Computed values

## N dangling bond back-bonded to two Si with H added, near the interface of Si<sub>3</sub>N<sub>4</sub> with the polar faces of GaN, depth 3.4 Å in a-Si<sub>3</sub>N<sub>4</sub> from interface 2 with the N face (000-1) of GaN
HSE06 results
remark: one site in one model; a lower structure may be missing; not checked against measurements
H dissociation energy to an interstitial site 1.8 Å into a-Si<sub>3</sub>N<sub>4</sub>, midgap E<sub>F</sub> of GaN (positive if bound): 0.21 eV
hydrogen binding energy relative to the interstitial 1.8 Å inside amorphous Si<sub>3</sub>N<sub>4</sub>, with the Fermi level at the GaN conduction band minimum (positive if bound): 0.31 eV